DFT results

harmonic transition-state theory on RPBE//rev-vdW-DF2 gives the reaction Mo(Cp)* + H* → Mo* + CpH* on Mo(110) (remark: the saddle is only one stage's, and another may be higher; the barrier may be far too high, as the path may not begin at the reactant's lowest pose; DFT didn't follow the whole path) a 200 °C forward rate constant per site at unit coverages, log10(k/s⁻¹) of 2.8, a 300 °C forward rate constant per site at unit coverages, log10(k/s⁻¹) of 4.5, a 400 °C forward rate constant per site at unit coverages, log10(k/s⁻¹) of 5.7 and a common logarithm of the rate constant of the back reaction in s⁻¹ per site, at 300 °C and unit coverages of 10.3.
harmonic transition-state theory on RPBE//rev-vdW-DF2 gives Rh(CH₂CHCH₂)(CH₂CHCH)* → Rh(CH₂CHCH₂)* + CH₂CHCH* on Rh(211) (remark: the saddle has no imaginary mode on a rigid slab) a log10 k_fwd (s⁻¹) at 200 °C of 11.0, a log10 k_fwd (s⁻¹) at 300 °C of 11.3, a log10 k_fwd (s⁻¹) at 400 °C of 11.5 and a common logarithm of the rate constant of the back reaction in s⁻¹ per site, at 300 °C and unit coverages of 11.0.
harmonic transition-state theory on RPBE//rev-vdW-DF2 gives the reaction Ru(OH)F4* + H* → RuF4* + H2O* on Ru(0001) (remark: the saddle is only one stage's, and another may be higher; DFT didn't follow the whole path) a 200 °C forward rate constant per site at unit coverages, log10(k/s⁻¹) of 1.4, a 300 °C forward rate constant per site at unit coverages, log10(k/s⁻¹) of 3.5, a 400 °C forward rate constant per site at unit coverages, log10(k/s⁻¹) of 5.1 and a common logarithm of the rate constant of the back reaction in s⁻¹ per site, at 300 °C and unit coverages of 4.8.
harmonic transition-state theory on optB88-vdW//rev-vdW-DF2 predicts that the decomposition of adsorbed BC to B and C adatoms on the Si-terminated (111) face of CoSi₂ (remark: the same calculation in rev-vdW-DF2 missed its lab check on barriers) has a log10 k_fwd (s⁻¹) at 200 °C of -4.3, a log10 k_fwd (s⁻¹) at 300 °C of -1.3 and a log10 k_fwd (s⁻¹) at 400 °C of 0.9.